crystal; symmetry; method; result
orthorhombic Mg₃AuSn; Pmma; r²SCAN; "minimum Mg–Au interatomic distance 2.78 Å; minimum Mg–Sn interatomic distance 3.11 Å"
tetragonal UNp₄S₁₀; I4/m; r²SCAN; "minimum Np–S interatomic distance 2.81 Å; minimum U–S interatomic distance 2.82 Å"
monoclinic CsC₃N₃Se₃; C2/c; r2SCAN+rVV10; "minimum C–N interatomic distance 1.16 Å; minimum C–Se interatomic distance 1.81 Å; minimum Cs–N interatomic distance 3.15 Å"
tetragonal BaRhZnGa₂; P4/mmm; r²SCAN; "minimum Rh–Ga interatomic distance 2.40 Å; minimum Rh–Zn interatomic distance 2.46 Å; minimum Ba–Zn interatomic distance 3.39 Å"
monoclinic Rb₄PuF₁₀; C2/m; r2SCAN+U; "closest F–F contact distance 2.00 Å; minimum Pu–F interatomic distance 2.17 Å; minimum Rb–F interatomic distance 2.73 Å"
rhombohedral CeCr₂VO₆; R3; r2SCAN+U; "minimum Cr–O interatomic distance 1.97 Å; minimum V–O interatomic distance 2.06 Å; minimum Ce–O interatomic distance 2.27 Å"
Ca3Ga2Si4; C2/m; r²SCAN; "closest Si–Si contact distance 2.33 Å; minimum Ga–Si interatomic distance 2.37 Å; minimum Ca–Si interatomic distance 3.12 Å; minimum Ca–Ga interatomic distance 3.13 Å"
tetragonal SrAg₂In₆; P4/mmm; r²SCAN; "closest Ag–Ag contact distance 2.69 Å; minimum Ag–In interatomic distance 2.88 Å; closest In–In contact distance 3.20 Å; minimum Sr–Ag interatomic distance 3.48 Å"